Calculated properties

The F_i-O_i complex in Si (charge 0, spin 1/2, about Cs symmetry, nucleus: Si with 4 Si at 2.35 to 2.37 Å, 3.16 Å from the atom with the most spin, mean of 2 alike) was studied in PBEsol on HSE06 geometries (remark: this charge is never the stable one), where its Voronoi atomic spin population ρ equals 0.026 electrons.
Within PBEsol on HSE06 geometries, B_i in monoclinic HfO2 (space group No. 14) (charge 0, spin 1/2, about C1 symmetry, nucleus: Hf with 7 O at 2.04 to 2.24 Å, 3.22 Å from the atom with the most spin) (remark: this charge is never the stable one) is found to have a Voronoi atomic spin population ρ of 0.013 electrons.
Ti_Hf in ordered Hf0.5Zr0.5O2 (space group No. 7) (polar orthorhombic phase, Hf and Zr in alternate (001) planes, charge +1, spin 1/2, about C1 symmetry, nucleus: Ti with 7 O at 1.89 to 2.30 Å, part of the defect, 2.14 Å from the atom with the most spin) was studied in DFT-HSE06 (remark: a lower, rearranged state exists), where its Voronoi atomic spin population ρ equals -0.040 electrons, its s-projected spin magnetization within the atom's PAW sphere equals -0.002 electrons, its site-projected net spin of p character (PAW sphere) equals -0.003 electrons and its d contribution to the site's PAW-sphere spin magnetisation equals -0.038 electrons.
Within r²SCAN on HSE06 geometries, V_Si in zincblende Si0.5Ge0.5 (an ordered alloy, charge -2, spin 1, about C3v symmetry, nucleus: Si with 4 Ge at 2.40 Å, 6.2 Å from the atom with the most spin, mean of 3 alike) (remark: the ground state is unsure) is found to have a Voronoi atomic spin population ρ of 0.011 electrons.